DFT results

- ordered HfGe₀.₅Si₀.₅O₄ in No. 82: r²SCAN (remark: doubtful: it includes the strain energy of another functional's geometry) formation energy -3.2 eV per atom
- Cu₂In₅Sn in No. 99: PBEsol formation energy 0.0 eV per atom
- La₂ScAlO₆ in No. 123, superlattice with 1/1 periodicity: SevenNet-0 (machine-learned potential) formation energy -3.3 eV per atom
- WSe₂ (tungsten(IV) selenide), nanosheet: rev-vdW-DF2 formation energy -0.5 eV per atom